DFT results

monoclinic RbBaScSi₃O₉ (P2₁/c), Al on the Si site, on the 4e position, fractional coordinates 0.25, 0.75, 0.82 / HSE (remark: further charges may be stable) / transition level above valence band (0/-1) 1.21 eV / transition level below conduction band (0/-1) 5.30 eV
tetragonal LaCuAl₃ (I4mm), neutral missing La atom, La-rich / r²SCAN / unrelaxed formation energy 4.77 eV / change of net moment 0.0 μB
tetragonal Sr₂Pt₄Ga₃Al(100) (P-4m2), outermost layer SrPt₂GaAl, subsurface SrPt₂Ga₂ / r²SCAN / work function 3.7 eV
In2GeS4 (Pnma), (100) surface, ending in S over Ge / r²SCAN / tensile surface stress averaged over directions 0.8 N/m
Y4Al2O9 (P21/c), (20-1) surface, ending in Y4Al2O9 over Y4Al2O9 / r²SCAN / outer atoms move out from slab middle (Y) -0.19 Å
monoclinic Er₃FeSi₃(010) (C2/m), outermost layer Er₃FeSi₃, subsurface Er₃FeSi₃ / r²SCAN / work function 3.8 eV
cubic ZnSe (zinc(II) selenide) (F-43m), vacancy-mediated Cu diffusion on the Zn sublattice, zinc-blende, charge state -3 / r²SCAN (remark: The guest and the vacancy have formal charges of one sign, so they may repel, and be kept together only by the definition) / migration barrier (in all three dimensions) 1.21 eV / top of the highest hop in which the guest moves 1.00 eV
trigonal Ta₂CTeS (P3m1) / r2SCAN+rVV10 / states at Fermi level with spin-orbit coupling 0.19 per eV per atom